The initial uptake of tricarbonyl(2,3-dimethylbutadiene)ruthenium after the inhibitor acetylacetone (enol) (100 Pa; a layer with a one-molecule gap in each cell wherever it stays) on bare Ru(0001) versus methylated amorphous SiO2 (SiOCH model) with 2.8 Si-CH3 per nm² and 1.4 OH per nm² (at 10 Pa precursor) was studied in transition-state theory on rev-vdW-DF2//r2SCAN+rVV10 (no better than guessing on published processes) (remark: this method missed its lab check on sticking probabilities; first steps on ideal surfaces, not a film's selectivity; one patch of a glass that a learned potential made; the limits are for a further step that takes 1 s or no time; the slab may have a lower form; this approach missed its lab check on selectivity; uptake on Ru(0001) may be too high; uptake on SiOCH may be too low), where its lower limit of log10 of the uptake rate on Ru(0001) over that on SiOCH (250 °C) equals 12.6, its lower limit of log10 of the uptake rate on Ru(0001) over that on SiOCH (350 °C) equals 11.6, its upper limit of log10 of the uptake rate on Ru(0001) over that on SiOCH (250 °C) equals 15.0 and its upper limit of log10 of the uptake rate on Ru(0001) over that on SiOCH (350 °C) equals 14.0.